WC run on Ca2LaCu4Si4 in C2/m, Ag substituting for Cu (3-fold site), 1 in 12 (remark: doubtful: it includes the strain energy of another functional's geometry) finished: energy of substitution = 0.22 eV
HSE06 run on Rh₃Al in #127, Cd on the Al site (Cd_Al), 1 of 8 replaced (remark: doubtful: it includes the strain energy of another functional's geometry) finished: energy of substitution = 3.26 eV
LDA run on Hg₂Zn₂SeTe₃ in #115, Sb on the Zn site (Sb_Zn), 1 of 8 replaced (remark: doubtful: it includes the strain energy of another functional's geometry) finished: energy of substitution = 2.14 eV
PBEsol run on ScAgZrSe₄ in #74, Te on the Se site (Te_Se) (next to 1 Ag, 2 Sc and 1 Zr), 1 of 32 replaced finished: energy of substitution = 0.81 eV
PBEsol run on A15 V₃Sb, In on the Sb site (In_Sb), 1 of 8 replaced finished: energy of substitution = 1.58 eV
PBEsol run on Si₅C in #115, B on the C site (B_C), 1 of 8 replaced (remark: doubtful) finished: energy of substitution = -0.47 eV
PET-OMat-S (machine-learned potential) run on InGaSb2 in I-42d, Si substituting for In, 1 in 8 finished: energy of substitution = 1.04 eV
MACE-MPA-0 (machine-learned potential) run on Ca₃Ga₂Ge₄ in #12, In on the Ge site (In_Ge) (next to 1 Ga and 2 Ge), 1 of 12 replaced finished: energy of substitution = 0.31 eV